Simulation summary

## hydroxylated α-cristobalite SiO2(101) (single silanols, 4.9 OH/nm²), Sr atom (bonded to 10 C, and to 2 O of the surface) of intact adsorbed Sr(C5Me5)2, coverage 0.61 per nm²
r2SCAN ΔSCF on r2SCAN+rVV10 geometries results
remark: not checked against measurements; at best metastable, as a reacted form is lower
core-level Sr 3d5/2 binding-energy shift (relative to Sr bonded to 10 C in gaseous Sr(C5Me5)2): -0.33 eV
initial-state part of the Sr 3d5/2 shift (relative to Sr bonded to 10 C in gaseous Sr(C5Me5)2): 0.16 eV
final-state (screening) part of the Sr 3d5/2 shift (relative to Sr bonded to 10 C in gaseous Sr(C5Me5)2): -0.49 eV